Computed values

## amorphous InGaZnO4 of low density (4.75 g/cm³), Zn atom (bonded to 4 O; 3.49 Å from the defect) at an O vacancy holding one H (charge -1; as H on metal; the missing O was bonded to 3 In; nearest metals In at 1.7 Å, In at 1.7 Å, In at 2.2 Å, Zn at 3.1 Å and Zn at 3.3 Å)
r2SCAN results
remark: such values missed their lab check; a learned potential made the glass; it may ionize in a larger cell; metals trap two of the electrons, and in HSE06 such forms are almost never as stable as charge +1
⁶⁷Zn NQCC (C_Q): -41.0 MHz
asymmetry parameter η of the electric field gradient tensor: 0.56

## In-Zn-O in the amorphous phase (In:Zn at. ratio 1:5), Zn atom (bonded to 5 O; 3.55 Å from the defect) at interstitial H (charge -1; as a hydroxyl; nearest metals Zn at 2.4 Å, Zn at 2.4 Å, In at 2.6 Å, Zn at 2.7 Å and In at 2.9 Å)
HSE06 on r²SCAN geometries results
remark: such values missed their lab check; a learned potential made the glass; it may ionize in a larger cell; metals trap two of the electrons, and in HSE06 such forms are almost never as stable as charge +1
⁶⁷Zn NQCC (C_Q): -16.8 MHz

## amorphous In-Zn oxide (In:Zn = 1:2), Zn atom (with a share of the trapped electrons; neighbours O at 1.98, 2.01 and 2.04 Å; nearest metal In at 2.56 Å; 1.89 Å from the defect) at an O vacancy holding one H (charge -1; as H on metal; the missing O was bonded to 2 In and 2 Zn; nearest metals Zn at 1.9 Å, In at 1.9 Å, Zn at 2.4 Å, In at 2.6 Å and Zn at 3.0 Å)
LAK on r²SCAN geometries results
remark: such values missed their lab check; a learned potential made the glass; it may ionize in a larger cell; metals trap two of the electrons, and in HSE06 such forms are almost never as stable as charge +1
⁶⁷Zn NQCC (C_Q): 14.4 MHz
asymmetry parameter η of the electric field gradient tensor: 0.38

## Ga-Zn-O in the amorphous phase (Ga:Zn at. ratio 1:2), Zn atom (bonded to 4 O; 3.02 Å from the defect) at an O vacancy holding one H (charge +1; as H on metal; the missing O was bonded to 3 Ga; nearest metals Ga at 1.8 Å, Ga at 1.9 Å, Ga at 2.5 Å, Zn at 3.4 Å and Zn at 3.6 Å)
r2SCAN results
remark: such values missed their lab check; a learned potential made the glass; includes a lasting rearrangement of the glass
⁶⁷Zn NQCC (C_Q): 11.4 MHz
asymmetry parameter η of the electric field gradient tensor: 0.86